{"formula": "reduced-density amorphous InGaZnO4 (ρ = 5.53 g cm⁻³)", "case": "O atom (neighbours Ga at 1.84 Å (which has 5 O), Zn at 1.95 Å (4 O), Zn at 1.98 Å (4 O), Zn at 2.28 Å (4 O)), lower-energy rearrangement of defect-free quenched sample 5, with a broadening of 1 eV, photon energies calibrated to the peak measured for ZnO", "xc": "LAK with a full core hole on r2SCAN geometries", "remark": "such values missed their lab check; a learned potential made the glass", "O K-edge onset energy (σ = 0.25 Mb) [eV]": 532.41, "absorption-weighted mean photon energy ⟨E⟩ at the O K edge from 528 to 548 eV [eV]": 538.45, "E_peak (O K-edge XAS, peak 1 of 2) [eV]": 535.2, "photon energy of O K-edge absorption peak 2 of 2 [eV]": 538.1}